Calculated properties

orthorhombic Be3WN4 [Pmn2_1] was studied in r2SCAN, where its formation enthalpy equals -1.0 eV/atom.

The (20-21) surface of Mn3Cu4Si [P-6m2] was studied in r2SCAN, where its surface energy per unit area equals 1.4 J/m².